ωB97M-V/SMD//B3LYP-D4 gives the aqueous cleavage of the In-O bond of In(OH)2(H2O)-OIn(OH)2(H2O) (a cluster model of In2O3) by H2PO4⁻ (3 further explicit waters, etchant at 1 mol/L, a path on which the metal first binds the new group) (remark: this method missed its lab check; the metal has fewer neighbors than in many solids, so may react far more easily than its film; the metal may hold too few waters; ωB97M-V's barriers on metals are below measured ones; forms with a further bridge, which can be much lower, were left out) a log10 of the Eyring rate per bond in s⁻¹ (25 °C, 1 mol/L of etchant) of 5.2.
r2SCAN on r2SCAN+rVV10 geometries gives a Ru atom (bonded to 7 C, and to N and Si of the surface) of intact adsorbed RuCp2 on bare (0001) β-Si3N4 (adsorbed at an areal density of 0.67/nm²) (remark: the surface is metastable, as it has a lower form; partly dissociated, with a bond stretched by over 18%; less sure, as electrons probably drifted into a level that the hole pulls down) a Bader charge of Ru (with the core hole, counting its charge) of 0.11 e and an adsorbate's gain of Bader electrons with the core hole (which overstates the charge transfer) of 0.56.
r2SCAN-D4//ωB97X-D3(BJ) gives the pre-reaction complex of the gas-phase insertion TiBr4 + SiHCl → Ti(SiHBrCl)Br3 (2S+1 = 1) (remark: not checked against measurements) an enthalpy at 298 K relative to the separated reactants of -72.3 kJ/mol.
r2SCAN ΔSCF on r2SCAN+rVV10 geometries predicts that an F atom (in F3S; bonded to S; F-S 1.63 Å; one of 2 alike) of reacted SF4 (split into F3S (on Ru) and F (on Ru)) on bare Ru(0001) (coverage 0.99 per nm²) (remark: not checked against measurements; other products may be lower) has a core-level F 1s binding-energy shift (relative to F bonded to S in gaseous SF4, a mean over 4 such atoms, after adding the adsorbate-free surface's work function) of -4.16 eV, an initial-state part of the F 1s shift (relative to F bonded to S in gaseous SF4, a mean over 4 such atoms, after adding the adsorbate-free surface's work function) of -0.64 eV and a final-state (screening) part of the F 1s shift (relative to F bonded to S in gaseous SF4, a mean over 4 such atoms, after adding the adsorbate-free surface's work function) of -3.52 eV.
HSE06 gives a tungsten interstitial (W_{i}) in gallium nitride (GaN) (charge +1, spin 1/2, about Cs symmetry, nucleus: Ga with 4 N at 1.88 to 1.96 Å, 3.51 Å from the atom with the most spin) (remark: the isotropic part lacks core polarization) a principal ⁶⁹Ga hyperfine value (smallest in size) of 53.3 MHz, a principal ⁶⁹Ga hyperfine value (middle in size) of 53.5 MHz and a principal ⁶⁹Ga hyperfine value (largest in size) of 61.6 MHz.
r2SCAN+rVV10 gives a neutral N atom on Si's site in H-covered Si(001)-2×1, strained by −3.0% in its plane (2.22 nm² cell) (remark: includes a rearrangement of the surface; the dopant has lost some of that site's bonds) a mean length of the N atom's bonds to the host (in the second atomic layer) of 1.80 Å.
DD-RSH-CAM gives interstitial Ti in CuAu-ordered GaAlAs2 [P-4m2] (an ordered alloy) (remark: a lower state may be missing; a less sure level; less sure for a partly filled d or f shell; this method missed its lab check) a transition level below conduction band (+1/0) of 0.05 eV.
rev-vdW-DF2 gives the band of the Al-N stretch of NH bonded to Al and Mo (mixed with the Mo-N stretch of NH bonded to Al and Mo; one mode per cell) at the reacting site after the step N-H* + MoO2Cl2 → N-MoO2Cl* + HCl on AlN(10-10) passivated with one NH2 group on every outermost Al and one H atom on every outermost N (0.9 nm² surface cell) (remark: not checked against measurements; the product may have lower forms) an infrared intensity (per cell, field normal to the surface) of 61 km/mol.
PBE0-D3(BJ)//ωB97X-D3(BJ) gives gaseous NbPhF4 (name: tetrafluoro(phenyl)niobium) (remark: not checked against measurements) a vertical ionization energy of 9.65 eV, an adiabatic ionization energy of 9.22 eV, a vertical electron affinity of 1.25 eV, an adiabatic electron affinity of 1.79 eV and an anion vertical detachment energy of 2.31 eV.
LAK on r2SCAN geometries predicts that F-43m AlSb containing 2.7×10²⁰ cm⁻³ of Te_Sb defects (1.56% of Sb sites) (periodically repeated neutral impurity, at the pure host's r2SCAN+rVV10 lattice constants, SOC not included) (remark: the same calculation in HSE06 missed its lab check) has a theoretical change in the band gap (undoped host with as many electrons in jellium) of 0.000 eV, an optical effective mass (undoped host with as many electrons in jellium) of 0.381 m_e and a unscreened plasma energy (undoped host with as many electrons in jellium) of 0.984 eV.
r2SCAN predicts that Ti on Ta's site in a stack of amorphous Ta2O5 between TiN(001) electrodes with 5.2 more O per nm² (2.6 Å from the electrode's outer plane at interface 1, at a site bonded to 1 N + 6 O, 8.6×10¹³ per cm²) (remark: one site in one model; not checked against measurements) has a formation energy at the electrode's Fermi level (against hcp Ti and bcc Ta) of -0.17 eV.
HISS predicts that fluorine interstitial in melt-quenched amorphous InGaZnO4 (270 K/ps) (remark: a learned potential made the glass; not checked against measurements; a lower hop is often missed; one hop doesn't show how mobile it is) has a standard deviation over sites of the lowest single-hop barrier (charge -1, F moves to another place) of 0.58 eV.
r2SCAN+rVV10//rev-vdW-DF2 gives the reaction Ir(hfac)(CO)* → Ir(CO)* + hfac* on Ir(100) (hfac: hexafluoroacetylacetonate) (remark: the same calculation in rev-vdW-DF2 missed its lab check; a bond is so stretched that an adsorbate may be little more than its pieces; the barrier may be too low, as DFT didn't follow the whole path) an activation barrier from the adsorbed reactant of 0.71 eV.
RPBE on r2SCAN geometries gives the Si knock-on in disilicon dinitride oxide (Si2N2O) (sinoite-type, a > b > c, 3 N + 1 O coordinated site, 200 atoms, T = 0 K, PKA direction [-0.32 1 -0.84], 36° off the closest bond, passing 1.0 Å from the O atom 3.6 Å ahead, one run with a 61.6 eV recoil) (remark: not checked against measurements) an energy stored in the relaxed damage of 6.17 eV.
HSE06 on r2SCAN geometries predicts that an In atom (bonded to 5 O; 3.92 Å from the defect) at an O vacancy holding two H (charge +2; as one H on metal and a hydroxyl; the missing O was bonded to 3 In and 1 Zn; nearest metals In at 2.1 Å, In at 2.3 Å, Zn at 2.3 Å, In at 2.6 Å and Ga at 3.3 Å) in amorphous In-Ga-Zn oxide (In:Ga:Zn = 4:1:1) (remark: such values missed their lab check, which had only other elements; a learned potential made the glass) has a quadrupole coupling C_Q of ¹¹⁵In of -111 MHz.
HSE06 on r2SCAN geometries predicts that Sn substituting for Ga at the Ga-core 60° perfect dislocation in cubic gallium arsenide (GaAs) [#216] (Burgers vector 1/2⟨110⟩, line along ⟨110⟩, glide plane (111), core structure: glide set, with a 5/7 ring and a single period, one defect per 16.0 Å of line) (remark: the same calculation in r2SCAN missed its lab check in Si; includes the potential of a charged line, which depends on the cell) has a binding energy to the dislocation (positive if they attract, Fermi level at mid-gap, charge -1 at the core and +1 in the bulk) of 0.35 eV and a binding energy to the dislocation (positive if they attract, charge +1) of 0.11 eV.
binary-encounter-Bethe (BEB) theory on G0W0 levels//ωB97X-D3(BJ) gives gaseous SnF2Br2 (name: dibromodifluorotin) (remark: not checked against measurements) a total electron-impact ionization cross section at 100 eV of 12.5 Å², a total electron-impact ionization cross section at 200 eV of 10.1 Å², a total electron-impact ionization cross section at 500 eV of 5.99 Å² and a total electron-impact ionization cross section at 1000 eV of 3.66 Å².
rev-vdW-DF2 predicts that diffusion of subsurface H toward the W(100) surface (1.2 H/nm², most stable site at 2.15–4.3 Å depth → most stable site at depth ≤ 2.15 Å) (remark: this method missed its lab check) has an overall barrier (without zero-point energy) of 0.36 eV, a zero-point correction to the barrier of -0.06 eV and a rate prefactor (300 °C) of 1.1e+13 s⁻¹.
r2SCAN predicts that an extra Fe atom in organosilicate glass (SiCOH) with one methyl group to each Si (charge -1, mean over cells' lowest sites) (remark: this method missed its lab check; the glass is a bond-switching model) has a distance from Fe to its nearest atom of 1.63 Å.
dielectric-dependent r2SCAN hybrid on r2SCAN geometries predicts that scandium replacing silicon at the carbon-core 90° Shockley partial basal dislocation in hexagonal silicon carbide (SiC) [#186] (4H polytype, Burgers vector 1/3⟨1-100⟩, line along ⟨11-20⟩, glide plane (0001), core structure: glide set, with the single-period reconstruction, one defect per 12.3 Å of line) (remark: the same calculation in r2SCAN missed its lab check in Si) has a binding energy to the dislocation (positive if they attract, charge -1) of 1.17 eV.
r2SCAN on HSE06 geometries predicts that Pt on C's site in C [Fd-3m] (charge -2, spin 1, about C3v symmetry, nucleus: C with 4 C at 1.52 to 1.55 Å, 3.94 Å from the atom with the most spin, mean of 6 alike) (remark: the ground state is unsure) has a net spin on the atom (in its Voronoi cell) of 0.030 electrons.
r2SCAN gives Co substituting for Al at the Σ5 (310)[001] symmetric tilt grain boundary in CsCl-type RhAl (substituting on the most open Al site, one solute atom per 0.84 nm²) (remark: not checked against measurements) a segregation energy from a substitutional site in bulk RhAl (negative if bound) of 0.09 eV.
rev-vdW-DF2 predicts that a bilayer of ZrSSe (S-Zr-Se from the bottom) on GaSe midway between AbbA BcA and AbbA CaB stacking (stacking listed bottom to top, anions in uppercase, layers strained to a common in-plane lattice constant) (remark: not checked against measurements) has an electrostatic potential step (vacuum above minus below) of -102.7 mV.
PBEsol + Landauer transport predicts that Mo_Al substitution at the Σ3 (111)[1-10] STGB in CsCl-type NiAl (with 7.04 solute atoms per square nanometre) (remark: the same calculation in r2SCAN missed its lab check on pure metals' clean boundaries; may not be converged) has a specific resistance added to the clean boundary's of 0.783 fΩ m², a specific resistance of 1.46 fΩ m², a mean electron reflection probability of 61.3 % and a Landauer conductance per area of 0.4190 ×10¹⁵ S/m².
r2SCAN on HSE06 geometries predicts that the complex formed by strontium replacing hafnium and nitrogen replacing oxygen (Sr_{Hf}–N_{O}) in ordered Hf0.5Zr0.5O2 [#7] (polar orthorhombic phase, Hf and Zr in alternate (001) planes, charge 0, spin 1/2, on the O site with 2 Hf and 1 Zr at a mean 2.11 Å, about C1 symmetry, nucleus: O with 2 Hf at 1.99 to 2.18 Å and 1 Zr at 2.12 Å, 2.72 Å from the atom with the most spin) has a quadrupole coupling eQVzz/h of ¹⁷O of 0.86 MHz and a net spin on the atom (in its Voronoi cell) of 0.021 electrons.
LDA predicts that a parallel MgCl2/HfS2 bilayer (MgCl2 on top) in AbC CaB stacking (stacking listed bottom to top, anions in uppercase, layers strained to a common in-plane lattice constant) (remark: not checked against measurements) has an energy relative to AbC AbC stacking of 46.24 meV per unit cell, an interlayer spacing between the facing atomic planes of 3.515 Å and an electrostatic potential step (vacuum above minus below) of 119.3 mV.
r2SCAN+rVV10 on rev-vdW-DF2 geometries gives an ordered monolayer of the carboxylic acid C13H26O2 (R-COOH → RCOO* + ½ H2, R = dodecyl) on bare Cu(110) surface (coverage 4.46 molecules nm⁻², 2 per surface cell) (remark: not checked against measurements; a thicker slab binds a little more weakly) a reaction energy per molecule (from the uncoated surface and the gas, negative if favourable) of -2.39 eV.
LDA on r2SCAN+rVV10 geometries gives a Pca2_1 HfO2 (011) slab in vacuum (8 cation layers) (polarization along c, NH3 adsorbed on both sides, 3 per side per 37 Å² surface cell) (remark: not checked against measurements; includes the effect of the field from its faces' net charge; the bare film is only metastable; it may have no barrier to the lower form; only metastable) an energy change from the bare film (per NH3 taken up, negative if favorable) of -1.384 eV.
LDA gives 4-layer GaS in the AbbA-BaaB-AccA-CaaC stacking order (anion positions in capital letters, lowest atomic plane first) (remark: not checked against measurements) a mean electrostatic potential at layer 2's atoms minus layer 1's (from the bottom) of 6.0 mV, a mean electrostatic potential at layer 3's atoms minus layer 2's (from the bottom) of -23.8 mV and a mean electrostatic potential at layer 4's atoms minus layer 3's (from the bottom) of -5.3 mV.
LAK with a full core hole on r2SCAN geometries gives an O atom (neighbours Zn at 1.89 Å (which has 3 O), Zn at 1.95 Å (4 O), Zn at 1.97 Å (5 O), In at 2.14 Å (5 O); 2.17 Å from the defect) at an O vacancy (charge 0; the missing O was bonded to 1 In and 3 Zn; nearest metals In at 1.7 Å, Zn at 1.8 Å, Zn at 2.1 Å, Zn at 2.5 Å and In at 3.3 Å) in amorphous oxide of In and Zn in the atomic ratio 1:3 (broadening width 1 eV, energies corrected to reproduce the experimental peak in ZnO) (remark: not checked against measurements; a learned potential made the glass; it may ionize in a larger cell) a peak cross-section of the O K-edge absorption (1st of 3 peaks) of 0.76 Mb, a peak cross-section of the O K-edge absorption (2nd of 3 peaks) of 0.60 Mb and a peak cross-section of the O K-edge absorption (3rd of 3 peaks) of 0.67 Mb.
PBEsol ΔSCF on r2SCAN+rVV10 geometries gives a Cl atom (bonded to Si of the surface) of reacted WCl5 (split into Cl4W (on Ni and Si) and Cl (on Si)) on clean NiSi(010) (Pnma setting, b the shortest axis) (adsorbed at an areal density of 0.89/nm²) (remark: its lab check passed, but had no case like this; the thin slab distorts; the surface is metastable, as it has a lower form; other products may be lower) a core-level Cl 2p3/2 binding energy (from the Fermi level, calibrated to one measured line) of 198.59 eV.
optB86b-vdW gives a parallel bilayer of MgCl2 on SnS2 in AbC BcA stacking (sites lettered from the bottom, anions in capitals, strained to a common lattice) (remark: not checked against measurements) an energy relative to AbC AbC stacking of 1.67 meV per unit cell, an interlayer spacing between the facing atomic planes of 3.109 Å, an electrostatic potential step (vacuum above minus below) of 93.1 mV, an interlayer shear mode of rigid layers of 18.3 cm-1 and an interlayer breathing mode of rigid layers of 38.2 cm-1.